crystal	space group	case	method	remark	lower limit of the stable charge states [e]
Al7BN8	Cm	Cr_{B}, alloy with ordered site occupancies	HSE	the carriers may be the host's own; a charge may not be stable; this method missed its lab check	-2
HfZrO4	P-1	Pt on Zr's site, an ordered alloy	HSE	-	-4
ordered inverse spinel Zn2SnO4	P4122	Ar_{i}	r²SCAN with HSE06 band edges	the carriers may be the host's own; a lower state may be missing; a further charge may be stable	0.00
alpha-Ga2O3	R-3c	interstitial Ar	HSE	the carriers may be the host's own; a lower state may be missing; a further charge may be stable; this method missed its lab check	0.00